Q: What does r²SCAN give for HfZr3 (Pmm2)?
A: The electron-phonon coupling strength λ is 0.481 and the electron mean free path at 300 K is 4.211 nm.